Calculated properties

At the level of a mean-field microkinetic model on optB88-vdW//rev-vdW-DF2 (worse than guessing on published processes), Ru growth on Ru(10-11) by thermal ALD with alternating pulses of (p-cymene)Ru(1,3-CHD) and O3 (doses: 10 Pa for 2 s then 100 Pa for 10 s, with 5 s purges, chd: 1,3-cyclohexadiene, cymene: p-cymene) (remark: this model missed its lab check; the model has no sink for the precursor's carbon, so any that stays limits growth; saturation is unsure, as dense layers rebuild the surface; no growth of Ru, with solid RuO2 favoured; that may be false, as this functional puts deposition too far uphill) shows a net Ru growth per cycle (100 °C) of 0.00 atoms/nm² and a net Ru growth per cycle (200 °C) of 0.00 atoms/nm².